DFT-r2SCAN predicts that Ce1 La1 O2 S1 (P3m1) has a hole effective mass m<sub>h</sub>* in the (001) plane of 34 m_e.